Calculated properties

harmonic transition-state theory on r2SCAN+rVV10//rev-vdW-DF2 predicts that the reaction Zn(hfac)* → Zn* + hfac* on Cu(111) (hfac: hexafluoroacetylacetonate) (remark: the same calculation in rev-vdW-DF2 missed its lab check on barriers; only an estimate, as no saddle converged) has a base-10 logarithm of the forward reaction rate constant in s⁻¹ at 200 °C of 3.6, a base-10 logarithm of the forward reaction rate constant in s⁻¹ at 300 °C of 5.2, a base-10 logarithm of the forward reaction rate constant in s⁻¹ at 400 °C of 6.4 and a common logarithm of the rate constant of the back reaction in s⁻¹ per site, at 300 °C and unit coverages of 10.8.
r2SCAN+rVV10 predicts that a freestanding (-111)-oriented monoclinic Hf0.5Zr0.5O2 (P21/c) thin film with a thickness of 6 cation layers (Hf and Zr in alternate planes, with 2 H2O taken up on each face, doped with 2 La for Hf and 1 O vacancy per 44 Å² cell, dopants in the second cation layer at the face with the higher vacuum level before doping) (remark: not checked against measurements; sensitive to the arrangement of H) has a mean doping-induced bond-vector change in cation layer 1 from the face with the higher pre-doping vacuum level of 0.52 Å, a mean doping-induced bond-vector change in cation layer 2 from the face with the higher pre-doping vacuum level of 0.55 Å, a mean doping-induced bond-vector change in cation layer 3 from the face with the higher pre-doping vacuum level of 0.17 Å, a mean doping-induced bond-vector change in cation layer 4 from the face with the higher pre-doping vacuum level of 0.08 Å, a mean doping-induced bond-vector change in cation layer 5 from the face with the higher pre-doping vacuum level of 0.04 Å and a mean doping-induced bond-vector change in cation layer 6 from the face with the higher pre-doping vacuum level of 0.03 Å.
rev-vdW-DF2 predicts that an ordered monolayer of the thiol C6H6S (R-SH → RS* + ½ H2, R = phenyl) on bare WC(0001), ending in W (2-molecule cell, 3.9 molecules/nm²) (remark: this kind of calculation missed its lab check; such changes were mostly too negative; a ring has leant over, and binds through its carbons) has a work function shift relative to the uncoated surface of -1.95 eV.
r2SCAN+rVV10 gives a neutral Sb atom on As's site in clean (110)-oriented InAs surface (1.57 nm² supercell) (remark: this method missed its lab check) a segregation energy from the 6th layer to the outermost layer, negative when segregation is favoured of -0.33 eV, a total-energy difference E_2nd layer − E_6th layer of -0.05 eV, a segregation energy from the sixth atomic layer to the third atomic layer, negative if favourable of -0.08 eV and a segregation energy from layer 6 to layer 4, negative if favorable of -0.01 eV.
RPBE//rev-vdW-DF2 gives the reaction Ni(iPr-dad)2* → Ni(iPr-dad)* + iPr-dad* on Ni/Si-terminated NiSi(111) precovered with 2.6 H per nm² (1.54 nm² cell, iPr-dad: 1,4-diisopropyl-1,4-diazabutadiene) (remark: the layer rearranges into a higher form than its reference, and a lower one may exist; DFT didn't follow the whole path; the saddle is mainly another motion than the bond's breaking; the reactant is unbound in this method, so this means little) an activation energy from the adsorbed reactant of 1.75 eV.
rev-vdW-DF2 predicts that conversion of the ring species cyclo[C(CH2O)CHCHCHCH]* to cyclo[C(CHO)CHCHCHCH]* with release of H* onto Pt(111) has a C–H distance in the transition state, breaking bond of 1.52 Å, a rigid-slab imaginary frequency at the first-order saddle point, given as a positive number of 632 cm^-1, a Bader charge on the adsorbate in the transition state (net) of -0.13 e and a ΔZPE‡ (forward) of -0.18 eV.
one-shot HSE06 on r2SCAN+rVV10 orbitals and geometries gives a freestanding Hf0.5Zr0.5O2 membrane with (011) faces and 8 cation layers, derived from the centrosymmetric Pbcn polymorph (indexed with a = 4.9 Å, b = 5.7 Å, c = 5.2 Å, alternating Hf/Zr layers, coverage of 2 H2O per 38 Å² surface cell on each side) (remark: not checked against measurements; it may have no barrier to the lower form; sensitive to the arrangement of H; only metastable; the k-mesh can miss a band edge) an electron affinity χ referenced to the bulk CBM on the side with the higher vacuum level of 1.69 eV and a bulk-based EA of the surface with the lower E_vac of 1.57 eV.
r²SCAN gives the (001) tetragonal ZrO2 surface (P42/nmc) (tetragonal structure, 15.7 Å slab, cut between atomic planes 0.56 Å apart, with O outermost on both sides, reconstructed in a cell of 3.60 × 7.20 Å, for the Zr atom 0.94 Å below the outermost atom) a QTAIM atomic charge of 2.62 e and a shortest zirconium-oxygen distance of 1.989 Å.
r²SCAN predicts that monoclinic (P21/c) Hf0.5Zr0.5O2 with Ba on 6.25% of the cation sites and compensating vacancies on 3.12% of the O sites (clamped to the polar phase's (001) plane at 0% biaxial strain, in its own lowest orientation, one quasi-random Hf15Zr15Ba2O62 cell) (remark: not checked against measurements) has a total energy difference with respect to the Pca2_1 ferroelectric film of -21.9 meV per formula unit.
HSE gives a S–F defect pair (S_Si–F_i) in diamond cubic Si (Fd-3m) (charge 0, spin 1/2, about Cs symmetry, nucleus: Si with 1 F at 1.62 Å and 3 Si at 2.32 to 2.33 Å, 4.42 Å from the atom with the most spin) (remark: probably depends on the cell's size; sensitive to the k-mesh; the isotropic part lacks core polarization) a smallest-magnitude principal value of the ²⁹Si hyperfine tensor of -17.0 MHz, a median-magnitude eigenvalue of A(²⁹Si) of -17.1 MHz and a largest-magnitude principal component of A(²⁹Si) of -21.8 MHz.
HSE gives gallium vacancy near the heterointerface of pseudomorphic Al0.5Ga0.5N grown on GaN(0001) (1.6 Å into Al0.5Ga0.5N from interface 1, Ga-face (0001) GaN against Al0.5Ga0.5N, site bonded to 4 N) (remark: one site in one model) a total spin magnetization in charge state -2 of 1 μB, a minimum nitrogen–nitrogen separation across the vacancy in the -2 charge state of 3.50 Å and a peak single-atom spin from Hirshfeld population analysis, on N, in the -2 charge state of 0.74 μB.
PBEsol ΔSCF on HSE06 geometries gives a Hf atom (bonded to 6 O at 1.98 to 2.20 Å; 3.7 Å from the defect's centre; 3.5 Å into the amorphous HfO2 from the interface) at interstitial H (charge +1; 4.0 Å into the amorphous HfO2 from the interface) in a stack of amorphous HfO2 on an amorphous SiO2 substrate (remark: atoms' shifts narrowly missed their lab check; one small model of the interface; includes a wider rearrangement of the stack; the frozen core made Hf's shifts 21% too large in test molecules) a change in the same atom's Hf 4f binding energy on introducing the defect of 0.12 eV, a Hf 4f ΔBE, initial-state part (with defect minus without, same atom) of 0.14 eV and a contribution of final-state screening to the hafnium 4f XPS shift compared with the same atom without the defect of -0.02 eV.
rev-vdW-DF2//r2SCAN+rVV10 predicts that the ligand transfer Cl* + HI → I* + HCl, which hands I to a top Cu atom (originally bonded to 3 Cl) on (110) CuCl surface (1.60 nm² supercell) (remark: not checked against measurements; the whole slab distorted, so it may not be the real surface) has a ΔE_ads before reaction (negative if bound) of -0.37 eV, a reaction energy from the separated reactants to the separated products of -0.43 eV, an energy of reaction from the isolated reactants to the adsorbed products, without desorption of -0.21 eV and a reaction energy from the separated reactants to the separated products, in the surface's lowest form found of -0.54 eV.
detailed balance with unit sticking on rev-vdW-DF2 predicts that SiClF3 adsorbed on the Co/Si termination of CoSi2(110) (remark: this method missed its lab check on binding energies) has a lg(k_des/s⁻¹) at T = 200 °C of 13.1, a lg(k_des/s⁻¹) at T = 300 °C of 13.5 and a lg(k_des/s⁻¹) at T = 400 °C of 13.7.
GGA-PBEsol predicts that the band of the torsion of OH bonded to Hf (one mode per cell) at the reacting site before the step Hf-O-H* + TiCl4 → Hf-O-TiCl3* + HCl (earlier: HfCl4 binds at O-H and loses Cl as HCl, then H2O replaces the grafted group's Cl with OH, releasing HCl (three times)) on α-cristobalite SiO2(101) with 4.9 single silanols per nm² (1.6 nm² cell) (remark: not checked against measurements; less sure, as it couples to atoms that were held; rough, from few k-points) has a sum of the two in-plane components of the infrared intensity per cell of 11 km/mol.
RPBE + harmonic transition-state theory on rescaled rev-vdW-DF2 geometries and vibrations gives N diffusion from a deeper to a shallower site at Si/Ti-terminated Ti5Si3(0001) (2.1 × 10¹⁴ N atoms/cm², migration from the most favorable site 2.15–4.3 Å deep to the most favorable one no deeper than 2.15 Å) (remark: not checked against measurements) a base-10 logarithm of the rate constant in s⁻¹ at 200 °C of -19.6, a base-10 logarithm of the rate constant in s⁻¹ at 300 °C of -13.9 and a base-10 logarithm of the rate constant in s⁻¹ at 400 °C of -9.9.
r²SCAN gives an α-In2Se3-type monolayer of AlInTe3 (Te-Al-Te-In-Te from the bottom) (the polar form is the one with its fourfold metal below, in a form that is polar, but stacked as AbBaC, on the polar form's lattice) (remark: not checked against measurements) an energy relative to the polar phase of -1.68 meV per 5-atom cell.
r2SCAN-D4/SMD//B3LYP-D4 gives acid-mediated hydrolysis of the silicon–chlorine bond by aqueous H3O⁺ on a halogen-etched silicon surface modeled as a Si(SiH3)3–Cl cluster (explicit solvation by 6 extra waters, 1 molar etchant, direct channel, not via an adduct) (remark: this method missed its lab check; probably too high, as the hydronium must stay beside the bond) a Gibbs free energy of association of the separated reactants into the reactant complex at 25 °C of 34.1 kJ/mol, a free energy of activation (ΔG‡) measured from the separate reactants for Si-Cl bond rupture accompanied by Si-O bond formation and hydrogen transfer at 25 °C of 46.8 kJ/mol and a Gibbs free energy change from the separated reactants to the product complex at 25 °C of 17.0 kJ/mol.
LAK on r2SCAN geometries predicts that an O atom (bonded to 1 In and 3 Zn; 2.17 Å from the defect) at an O vacancy holding two H (charge +2; as one H on metal and a hydroxyl; the missing O was bonded to 1 In and 3 Zn; nearest metals In at 1.9 Å, Zn at 2.2 Å, Zn at 2.2 Å, Zn at 2.3 Å and In at 3.3 Å) in a-InZnO (In:Zn = 1:3) (remark: such values missed their lab check; a learned potential made the glass) has a ¹⁷O quadrupolar coupling constant C_Q of -1.93 MHz.
ωB97M-V/C-PCM//B3LYP-D4 predicts that H3O⁺-assisted Si–O bond scission by aqueous H3PO4 in the Si(OH)3–OB(OH)2 cluster model of borosilicate glass (1 M pre-complexed etchant, +3 explicit H2O, associative route) (remark: this method missed its lab check) has a Gibbs free energy change from the separated reactants to the product complex at 25 °C of 29.9 kJ/mol.
HSE gives Zr on Al's site next to interstitial H in alpha-Al2O3 (R-3c) (charge -1, spin 1/2, about C1 symmetry, nucleus: O with 4 Al at 1.85 to 1.99 Å, 3.21 Å from the atom with the most spin) a ¹⁷O HFC principal value Aii (lowest in magnitude) of -6.18 MHz, a ¹⁷O HFC principal value Aii (second largest in magnitude) of -6.25 MHz, a ¹⁷O HFC principal value Aii (greatest in magnitude) of -8.97 MHz and an A_iso^core(¹⁷O) of 0.37 MHz.
DD-PBE0 on HSE06 geometries predicts that a N–Sr defect pair (N_O–Sr_Hf) in o-HfO2 (Pca21) (charge 0, spin 1/2, on the O site with 3 Hf at a mean 2.10 Å, about C1 symmetry, nucleus: Sr with 7 O at 2.34 to 2.92 Å and 1 N at 2.71 Å, part of the defect, 2.71 Å from the atom with the most spin) (remark: the electron may be partly the host's own) has an electric quadrupole coupling constant of strontium-87 of 84.9 MHz and a Voronoi spin population of the atom of 0.002 electrons.
HSE06+rVV10 on r2SCAN+rVV10 geometries gives one V atom on free-standing graphene with a six-atom hole (one ring) whose 6 rim atoms each carry one F (remark: not checked against measurements; a trap on the path costs more to leave; leaving the opening costs more) a cross-layer diffusion barrier starting at the landing site of 0.50 eV.
LAK on r2SCAN geometries predicts that an O atom (bonded to 2 In and 1 Ga; 3.43 Å from the defect) at an O vacancy holding two H (charge 0; as two H on metals; the missing O was bonded to 1 In and 2 Ga; nearest metals Ga at 2.0 Å, Ga at 2.2 Å, In at 2.3 Å, Ga at 2.8 Å and Ga at 3.5 Å) in a-InGaO (In:Ga = 1:2) (remark: such values missed their lab check; a learned potential made the glass) has a ¹⁷O quadrupolar coupling constant C_Q of 4.44 MHz.
PBEsol ΔSCF on HSE06 geometries gives a Si atom (bonded to 3 O at 1.59 to 1.60 Å and 1 F at 1.61 Å; bonded to the added F; 3.4 Å into the amorphous SiO2 from the interface) at an O vacancy with added 2 F (charge 0; 1.8 Å into the amorphous SiO2 from the interface) in a stack of SiO2 on InGaZnO4 (both amorphous, model 2) (remark: atoms' shifts narrowly missed their lab check; one small model of the interface; the frozen core made Si's shifts 12% too large in test molecules) a Si 2p BE shift (reference: mean peak position inside the amorphous SiO2, defect absent) of -0.04 eV, a Si 2p ΔBE (initial-state part, ref. mean BE inside a-SiO2 without the defect) of -0.06 eV and a Si 2p CLS, screening part (ref. mean line inside defect-free a-SiO2) of 0.02 eV.
PBEsol on HSE06 geometries predicts that Mo on In's site in bixbyite In2O3 (Ia-3) (charge +1, spin 1, on the In site with 6 O at a mean 2.19 Å, about C2 symmetry, nucleus: In with 6 O at 2.11 to 2.24 Å, 3.85 Å from the atom with the most spin, mean of 2 alike) has a quadrupolar coupling constant CQ of ¹¹⁵In of -137 MHz and a Voronoi spin population of the atom of 0.002 electrons.
r²SCAN gives an O atom (bonded to 2 In and 2 Zn; 3.24 Å from the defect) at an O vacancy with one H 2.6 Å away (charge +1; as H on metal; the missing O was bonded to 1 In and 3 Zn; the metals nearest to the vacant site are Zn at 2.4 Å, Zn at 2.6 Å, Zn at 2.7 Å, In at 2.9 Å and Zn at 3.1 Å) in a-InZnO (In:Zn = 1:5) (remark: not checked against measurements; a learned potential made the glass; includes a lasting rearrangement of the glass; without the cell's charged background, about 0.2 eV higher per unit of positive charge; with the core hole its sign may differ) an initial-state contribution to the O 1s binding energy shift from the average over O atoms in the defect-free film of 0.43 eV and an initial-state oxygen 1s core-electron binding energy minus that of the same atom without the defect of 0.14 eV.
r2SCAN on r2SCAN+rVV10 geometries predicts that a C atom (in C6H18N3Ti; bonded to 3 H and N; C-N 1.44 Å) of the adsorbed product of the step Ti(NMe2)4 → Ti(NMe2)3* + NMe2* on Ta(110) (clean surface) (surface coverage 0.81 nm⁻²) (remark: the product may have lower forms) has an atoms-in-molecules (AIM) charge on C in the ground state of 0.32 e.
binary-encounter-Bethe (BEB) theory on G0W0 levels//ωB97X-D3(BJ) predicts that gaseous InCl2(NHtBu) (name: (tert-butylamido)dichloroindium) (remark: this method missed its lab check) has a peak electron-impact total ionization cross section (TICS) of 24.6 Å².
LDA gives Ruddlesden-Popper Sr5Ti4O13 with 1 Sr replaced by Pb per 2 formula units (relaxed to zero stress, space group P1, axes of the undistorted Ruddlesden-Popper cell, a ≤ b) (remark: not checked against measurements; includes local shifts around the defects) a mean Ti polar displacement ⟨ua⟩ of 0.001 Å, a mean Ti polar displacement along the b axis of 0.014 Å and a mean Ti polar displacement ⟨uc⟩ of 0.010 Å.
ωB97M-V/SMD//B3LYP-D4 gives the aqueous cleavage of the Si-N bond of Si(NHSiH3)2(NH2)-NH2 (a cluster model of silicon nitride) by water (helped by NH3) (3 further explicit waters, etchant at 1 mol/L, associative path) (remark: this method missed its lab check) an electronic energy ΔE of the prereaction complex referenced to the free reactants of -40.3 kJ/mol, a ΔE_elec of TS1 (Si–O formation, H transfer) vs. separated reactants of -5.3 kJ/mol, an electronic energy of the first intermediate (adduct) relative to the separated reactants of -19.8 kJ/mol, a relative electronic energy of TS2 (2 H transfers, separated reactants as zero) of -8.8 kJ/mol, an E_elec rel. to isolated reactants (2nd intermediate, adduct) of -71.7 kJ/mol and an electronic energy ΔE of the third TS (rupture of the Si–N bond) measured from the isolated reactants of -64.6 kJ/mol.
HSE06 ΔSCF on r2SCAN+rVV10 geometries predicts that a C atom (bonded to O and 2 C, and to As of the surface) of intact adsorbed hexafluoroacetylacetone (enol) on bare GaAs(110) (coverage 0.74 per nm²) (remark: its lab check passed, but had no case like this) has a C 1s binding energy (referenced to the vacuum level of the adsorbate-free surface, calibrated to one measured line) of 291.67 eV.